Calculated properties

Q: What does DFT (r2SCAN) give for HfMoMn [Imma]?
A: The net moment is 0.00 μB per atom.

Task: estimate the DFT (r2SCAN) result for Fe6CoSi [P4/mmm].
Answer: net moment 2.12 μB per atom

Q: What does DFT (r2SCAN) give for hexagonal Hf-Ti-Ga compound Hf3Ti2Ga3 [P63/mcm] (remark: the magnetic order is undecided)?
A: The net moment is 0.21 μB per atom.

Task: estimate the DFT (r2SCAN) result for orthorhombic Mn-Fe compound Mn24Fe5 [Fmm2] (remark: the magnetic order is undecided).
Answer: net moment 0.00 μB per atom